Computed values

Crystal	Symmetry	System	Theory	Remark	Result
ScPdZn	Cmcm, #63	-	OFR2	-	density of states within about 0.2 eV of the Fermi level 0.568 states/eV per atom
AlSn3Cu2	Fmm2, #42	-	HSE06 hybrid DFT	-	density of states within about 0.2 eV of the Fermi level 0.286 states/eV per atom
Co2In2Ge	P-3m1, #164	-	r2SCAN meta-GGA	-	density of states within about 0.2 eV of the Fermi level 0.711 states/eV per atom
Zr2CO	R-3m, #166	-	OFR2	-	density of states within about 0.2 eV of the Fermi level 0.300 states/eV per atom; mean Fermi velocity 6.677 10⁵ m/s
LaAg2Si2	I4/mmm, #139	-	HSE06 hybrid DFT	-	density of states within about 0.2 eV of the Fermi level 0.202 states/eV per atom
Zr3Ru	Immm, #71	-	r2SCAN meta-GGA	-	density of states within about 0.2 eV of the Fermi level 0.923 states/eV per atom; mean Fermi velocity 3.392 10⁵ m/s
PtTiCuAl3	Pmm2, #25	-	r²SCAN+SOC	-	density of states within about 0.2 eV of the Fermi level 0.465 states/eV per atom
Mo2Ag2Cu	I4mm, #107	-	HISS	-	density of states within about 0.2 eV of the Fermi level 0.539 states/eV per atom
CsVTe3	C2221, #20	using the CsVSe3 cell parameters	r2SCAN meta-GGA	-	density of states within about 0.2 eV of the Fermi level 0.243 states/eV per atom
Mo2Ru3Ni	P3m1	+2.25% shear strain between [11-20] and [1-100]	DFT (PBEsol)	-	density of states within about 0.2 eV of the Fermi level 1.046 states/eV per atom; energy relative to the unstrained cell 1.959 meV/atom; shear stress 2.138 GPa
hexagonal TaB2	-	-3% strain applied along the [11-20] axis	DFT (PBEsol)	-	density of states within about 0.2 eV of the Fermi level 0.335 states/eV per atom; mean Fermi velocity 8.760 10⁵ m/s; energy relative to the unstrained cell 14.99 meV/atom; uniaxial stress, positive in tension -17.98 GPa
ZrAlSe	P4/nmm, #129	using the ZrGaSe cell parameters	DFT-LDA	-	density of states within about 0.2 eV of the Fermi level 0.496 states/eV per atom
Ti2TaGeSi5	C2, #5	-	DFT-LDA	-	density of states within about 0.2 eV of the Fermi level 0.298 states/eV per atom
TaZrCrRu	P4mm, #99	using the TaNbCrRu cell parameters	HSE06 hybrid DFT	-	density of states within about 0.2 eV of the Fermi level 0.362 states/eV per atom; spin polarisation near the Fermi level -66.03 %; largest spin moment on one atom 1.637 μB
TiNbPd2	P4/mmm	-	AM05	-	density of states within about 0.2 eV of the Fermi level 0.999 states/eV per atom; mean Fermi velocity 4.166 10⁵ m/s
CaScPt2Ga2	P-3m1, #164	-	SCAN+rVV10	-	density of states within about 0.2 eV of the Fermi level 0.520 states/eV per atom
Ti2TaNbGe2	P-4m2	on the lattice of Sc2TaNbGe2	MS1	-	density of states within about 0.2 eV of the Fermi level 0.611 states/eV per atom
Ti5Ru	P4/mmm, #123	-	AM05	-	density of states within about 0.2 eV of the Fermi level 1.371 states/eV per atom
PtCo3Si4	R3, #146	-	vdW-DF	-	density of states within about 0.2 eV of the Fermi level 0.439 states/eV per atom
Zr2VAlN2	Imm2, #44	using the Ti2VAlN2 cell parameters	HSE06 hybrid DFT	doubtful: the average over energy may be far from the value at the Fermi level itself, and can even change the other way	density of states within about 0.2 eV of the Fermi level 0.412 states/eV per atom
HfTiCSb	P-6m2	on the lattice of HfZrCSb	HSE03+SOC	-	density of states within about 0.2 eV of the Fermi level 0.548 states/eV per atom
YAuGa	P63mc, #186	using the YAuSi cell parameters	DFT (PBEsol)	-	density of states within about 0.2 eV of the Fermi level 0.713 states/eV per atom
TaRh	P4/mmm	on the lattice of VRh	OFR2	-	density of states within about 0.2 eV of the Fermi level 0.611 states/eV per atom; mean Fermi velocity 7.483 10⁵ m/s
CoLi7	I4/mmm	-	DFT (PBEsol)	-	density of states within about 0.2 eV of the Fermi level 0.579 states/eV per atom; spin polarisation near the Fermi level -30.70 %; shear modulus (Hill average) 8.06 GPa; Young's modulus (Hill average) 21.21 GPa; elastic constant C11 30.59 GPa; elastic constant C12 10.09 GPa
SnSi6C	P3m1, #156	P = 15 GPa	DFT (PBEsol)	-	density of states within about 0.2 eV of the Fermi level 0.260 states/eV per atom
ScAgGa	P-6m2, #187	-0.75% strain applied along the [1-100] axis	HSE06 hybrid DFT	-	density of states within about 0.2 eV of the Fermi level 0.453 states/eV per atom; mean Fermi velocity 5.851 10⁵ m/s; energy relative to the unstrained cell 0.452 meV/atom; uniaxial stress, positive in tension -1.194 GPa
Sc2Ge	P4/nmm, #129	using the Ti2Ge cell parameters	r2SCAN meta-GGA	-	density of states within about 0.2 eV of the Fermi level 0.536 states/eV per atom; Drude plasma energy (mean over directions) 2.729 eV; Drude plasma energy (in the basal plane) 2.869 eV; Drude plasma energy (along c) 2.422 eV; resistivity times mean free path, ρλ (mean over directions) 21.14 10⁻¹⁶ Ω m²; resistivity times mean free path, ρλ (in the basal plane) 19.48 10⁻¹⁶ Ω m²
RbLiZnF6	P312	-1.5% uniaxial strain along [0001]	r2SCAN meta-GGA	doubtful: the average over energy may be far from the value at the Fermi level itself, and can even change the other way	density of states within about 0.2 eV of the Fermi level 1.140 states/eV per atom
InB4N4P	R3m, #160	-	DFT-LDA	-	density of states within about 0.2 eV of the Fermi level 0.119 states/eV per atom
V4FeMo3	Fmmm, #69	-	r²SCAN+rVV10	-	density of states within about 0.2 eV of the Fermi level 0.668 states/eV per atom
Ti3Co2Ir3	P-62m	-2.4% uniaxial strain along [0001]	AM05	-	density of states within about 0.2 eV of the Fermi level 0.999 states/eV per atom
full-Heusler ZrRu2Sn	-	(001) biaxial strain, ε = -0.5%	DFT (PBEsol)	-	density of states within about 0.2 eV of the Fermi level 0.107 states/eV per atom; energy relative to the unstrained cell 0.999 meV/atom; mean in-plane stress, positive in tension -1.964 GPa